Calculated properties

When the initial uptake of tetraisopropoxohafnium with no inhibitor on pristine Cu(111) compared to a-SiO₂ with a surface OH density of 4.1 per nm² (precursor partial pressure 10 Pa) is calculated with transition-state theory on r2SCAN+rVV10 (no better than guessing on published processes) (remark: this method missed its lab check on sticking probabilities; first steps on ideal surfaces, not a film's selectivity; one patch of a glass that a learned potential made; the slab has a lower form; this approach missed its lab check on selectivity; uptake on Cu(111) may be too high), the log10 of the uptake rate on Cu(111) over that on SiO2 (350 °C) is 0.0.